Calculated properties

## ZrAl$_2$Ge [#139]
r²SCAN results
mean Bader basin volume (Zr): 15.4 Å³
mean Bader basin volume (Al): 16.1 Å³
mean Bader basin volume (Ge): 21.5 Å³

## CuAl$_5$Se$_8$ [#5]
r²SCAN results
mean Bader basin volume (Cu): 15.3 Å³
mean Bader basin volume (Al): 6.4 Å³
mean Bader basin volume (Se): 35.9 Å³

## Tl$_3$HfF$_7$ [#160]
r²SCAN results
mean Bader basin volume (Tl): 29.6 Å³
mean Bader basin volume (Hf): 9.8 Å³
mean Bader basin volume (F): 15.1 Å³

## V$_3$Pd [#65]
r²SCAN results
mean Bader basin volume (V): 12.7 Å³
mean Bader basin volume (Pd): 17.1 Å³

## C$_{11}$H$_{13}$BrO$_2$Se [#9]
r²SCAN+rVV10 results
mean Bader basin volume (C): 9.3 Å³
mean Bader basin volume (H): 6.4 Å³
mean Bader basin volume (O): 13.8 Å³
mean Bader basin volume (Se): 32.5 Å³
mean Bader basin volume (Br): 37.4 Å³

## Tl3Zn2PdF9 [P-3m1]
r²SCAN results
mean Bader basin volume (Tl): 24.8 Å³
mean Bader basin volume (Zn): 8.4 Å³
mean Bader basin volume (Pd): 14.0 Å³
mean Bader basin volume (F): 12.7 Å³

## Y$_2$CoB$_{10}$ [#55]
r²SCAN results
mean Bader basin volume (Y): 13.8 Å³
mean Bader basin volume (Co): 10.9 Å³
mean Bader basin volume (B): 8.8 Å³

## Sc$_2$HfNi$_4$Si$_4$ [#71]
r²SCAN results
mean Bader basin volume (Sc): 9.9 Å³
mean Bader basin volume (Hf): 14.1 Å³
mean Bader basin volume (Ni): 13.4 Å³
mean Bader basin volume (Si): 16.4 Å³

## Sc$_6$IrTe$_2$ [#189]
r²SCAN results
mean Bader basin volume (Sc): 13.9 Å³
mean Bader basin volume (Ir): 39.8 Å³
mean Bader basin volume (Te): 37.8 Å³

## FrRb2Au3Sb2 [R-3m]
r²SCAN+rVV10 results
mean Bader basin volume (Fr): 43.7 Å³
mean Bader basin volume (Rb): 27.4 Å³
mean Bader basin volume (Au): 30.1 Å³
mean Bader basin volume (Sb): 39.6 Å³

## Sr6As2PSe [P21/c]
r²SCAN+rVV10 results
mean Bader basin volume (Sr): 23.3 Å³
mean Bader basin volume (As): 54.7 Å³
mean Bader basin volume (P): 44.6 Å³
mean Bader basin volume (Se): 43.6 Å³

## Yb$_2$Sn [#194]
r²SCAN results
mean Bader basin volume (Yb): 20.0 Å³
mean Bader basin volume (Sn): 43.9 Å³

## AgIn$_2$S$_4$ [#227]
r²SCAN results
mean Bader basin volume (Ag): 22.0 Å³
mean Bader basin volume (In): 15.1 Å³
mean Bader basin volume (S): 26.5 Å³

## Sr$_2$Rh$_{12}$Ge$_7$ [#174]
r²SCAN results
mean Bader basin volume (Sr): 16.4 Å³
mean Bader basin volume (Rh): 17.2 Å³
mean Bader basin volume (Ge): 13.8 Å³

## Li$_2$Ag$_2$MgCl$_6$ [#12]
r²SCAN results
mean Bader basin volume (Li): 3.7 Å³
mean Bader basin volume (Ag): 19.4 Å³
mean Bader basin volume (Mg): 5.5 Å³
mean Bader basin volume (Cl): 28.8 Å³

## Rh3CuIn2 [P4/mmm]
r²SCAN results
mean Bader basin volume (Rh): 17.0 Å³
mean Bader basin volume (Cu): 11.2 Å³
mean Bader basin volume (In): 14.4 Å³